Computed values

ZrTiN2 in P-6m2, hexagonal by AM05 (remark: doubtful) => mean magnitude of the group velocity on the Fermi surface 4.451 10⁵ m/s
Cu3In in P-3m1, trigonal, pressurized to 4 GPa by PW91 => mean magnitude of the group velocity on the Fermi surface 8.583 10⁵ m/s
ZrN in P63/mmc, -3% uniaxial strain along [1-100] by PW91 (remark: doubtful) => mean magnitude of the group velocity on the Fermi surface 4.704 10⁵ m/s
SnBiBr in P3m1 by PBE+D3(BJ) => mean magnitude of the group velocity on the Fermi surface 3.747 10⁵ m/s
CaSnPb2 in P4/mmm by LDA (remark: doubtful) => mean magnitude of the group velocity on the Fermi surface 5.396 10⁵ m/s
HfNbN2 in P4/mmm, tetragonal, cell parameters taken from HfZrN2 by PBE (remark: doubtful) => mean magnitude of the group velocity on the Fermi surface 7.856 10⁵ m/s
hexagonal close-packed nickel, uniaxially strained by +0.8% along [1-100] by PBEsol (remark: doubtful) => mean magnitude of the group velocity on the Fermi surface 1.945 10⁵ m/s
elemental selenium in Pm-3m, cubic by PBE+D3(BJ) (remark: doubtful) => mean magnitude of the group velocity on the Fermi surface 16.38 10⁵ m/s
TiTaAl2 in P4/mmm, tetragonal by r²SCAN+rVV10 (remark: doubtful) => mean magnitude of the group velocity on the Fermi surface 4.395 10⁵ m/s
Ru2PtNi in P3m1, trigonal, -1.5% biaxial strain in (0001), no Poisson relaxation by r2SCAN => mean magnitude of the group velocity on the Fermi surface 3.426 10⁵ m/s, energy relative to the unstrained structure 13.51 meV/atom, direction-averaged in-plane stress σ_ip (positive for tension) -10.93 GPa
HfVN2 in P-6m2 by PBEsol (remark: doubtful) => mean magnitude of the group velocity on the Fermi surface 3.330 10⁵ m/s
InGaNSb in R3m, rhombohedral by PBEsol (remark: doubtful) => mean magnitude of the group velocity on the Fermi surface 4.463 10⁵ m/s
CuCd in Pm-3m, cubic by r²SCAN+rVV10 (remark: doubtful) => mean magnitude of the group velocity on the Fermi surface 13.93 10⁵ m/s
rock salt argentous fluoride by PBE => mean magnitude of the group velocity on the Fermi surface 2.006 10⁵ m/s
HfMoN2 in P-3m1, trigonal by r2SCAN (remark: doubtful) => mean magnitude of the group velocity on the Fermi surface 3.572 10⁵ m/s
simple cubic elemental tin by WC+SOC => mean magnitude of the group velocity on the Fermi surface 13.02 10⁵ m/s
TaNbP2 in Pmm2 by rev-vdW-DF2 (remark: doubtful) => mean magnitude of the group velocity on the Fermi surface 3.174 10⁵ m/s
FeCoPtNi in Pmmm, orthorhombic, +1.5% strain along [010], no Poisson relaxation by PBEsol (remark: doubtful) => mean magnitude of the group velocity on the Fermi surface 3.654 10⁵ m/s
1T-titanium(IV) selenide, biaxially strained by -2% in the (0001) plane by rev-vdW-DF2 => mean magnitude of the group velocity on the Fermi surface 4.180 10⁵ m/s, energy relative to the unstrained structure 7.710 meV/atom, direction-averaged in-plane stress σ_ip (positive for tension) -2.658 GPa
HgZrNSb in P3m1, trigonal by MS2 => mean magnitude of the group velocity on the Fermi surface 3.184 10⁵ m/s
germanium in P63/mmc, hexagonal by r2SCAN (remark: doubtful) => mean magnitude of the group velocity on the Fermi surface 13.35 10⁵ m/s
GeZrN2 in P-6m2 by PBE => mean magnitude of the group velocity on the Fermi surface 2.526 10⁵ m/s
WAs in P63mc by RPBE (remark: doubtful) => mean magnitude of the group velocity on the Fermi surface 3.480 10⁵ m/s
AgIn in R-3m, rhombohedral by r²SCAN+rVV10 (remark: doubtful) => mean magnitude of the group velocity on the Fermi surface 12.91 10⁵ m/s
FeRhAl2 in Fm-3m, on the lattice of LiRhAl2 by PBEsol => mean magnitude of the group velocity on the Fermi surface 3.621 10⁵ m/s, G_VRH 91.66 GPa, Young's modulus (Voigt–Reuss–Hill average) 225.6 GPa, C11 248.8 GPa, C12 84.96 GPa, C44 98.79 GPa
RuCoNi in I4mm, tetragonal, cell parameters taken from FeCoNi by PBEsol => mean magnitude of the group velocity on the Fermi surface 3.090 10⁵ m/s, electron spin polarization in an energy window around E_F -1.71 %, free-carrier plasma energy averaged over all directions 6.654 eV, ħω_p,ab 7.148 eV, Drude plasma energy ħω_p along the c axis 5.537 eV, ρ × λ (directional average) 4.570 10⁻¹⁶ Ω m²
L12 Fe3Ni in Pm-3m, cubic by RPBE (remark: doubtful) => mean magnitude of the group velocity on the Fermi surface 2.631 10⁵ m/s
TiMoN2 in P-3m1, +1.5% biaxial strain in the (0001) plane by LDA => mean magnitude of the group velocity on the Fermi surface 3.353 10⁵ m/s, energy relative to the unstrained structure 9.038 meV/atom, direction-averaged in-plane stress σ_ip (positive for tension) 9.850 GPa
LiIr in P-6m2 by rev-vdW-DF2 (remark: doubtful) => mean magnitude of the group velocity on the Fermi surface 4.943 10⁵ m/s
Li2InSn in Fm-3m, cubic, pressurized to 6 GPa by LDA (remark: doubtful) => mean magnitude of the group velocity on the Fermi surface 11.83 10⁵ m/s
NaCl-type tin antimonide by PBEsol => mean magnitude of the group velocity on the Fermi surface 13.31 10⁵ m/s, G_VRH 28.51 GPa, Young's modulus (Voigt–Reuss–Hill average) 73.81 GPa, C11 139.4 GPa, C12 20.01 GPa, C44 16.52 GPa
Ti2MnCo in P4/mmm, tetragonal by PBE => mean magnitude of the group velocity on the Fermi surface 2.759 10⁵ m/s, highest spin magnetic moment among all atomic sites 0.376 Bohr magnetons